Calculated properties

interstitial F at the coincidence interface of B20 CoSi(001) with TiN(001), 1 solute per 0.77 nm², 4:9 surface unit cell match, twist angle 0°, TiN strain -2.4% and -2.4% by r2SCAN (remark: not checked against measurements; an idealized interface, with no sites tried inside the TiN; r2SCAN probably overstates its magnetism; may not be fully relaxed; the host has moments that may be an artifact; the interface was relaxed in a higher electronic state) => ΔE_seg for the preferred segregation site, vs an interstitial site in bulk CoSi (<0 = bound) -4.61 eV